Simulation summary

At the DFT (r2SCAN) level, Sr2PdTeO6 (C2/m) shows a static relative permittivity of 12.